Simulation summary

We ran dielectric-dependent r2SCAN hybrid on r2SCAN geometries on phosphorus on the boron sublattice at the B-core 30° Shockley partial dislocation in boron phosphide (BP) in F4̄3m (Burgers vector 1/6⟨112⟩, line along ⟨110⟩, glide plane (111), core structure: glide set, with its core atoms paired along the line, one defect per 12.8 Å of line) (remark: the same calculation in r2SCAN missed its lab check in Si; includes the potential of a charged line, which depends on the cell) and found that its binding energy to the dislocation (positive if they attract, charge +2) is 1.85 eV.

When NH3 adsorbed on Ir(111) precovered with 1.9 (Cp) per nm² (1.61 nm² cell) is calculated with r2SCAN+rVV10//rev-vdW-DF2 (remark: the same calculation in rev-vdW-DF2 missed its lab check on clean surfaces; the layer has a lower arrangement that the search missed; the clean surface's cell may differ in width), the change in adsorption energy from the clean surface (positive if weaker) is 0.35 eV.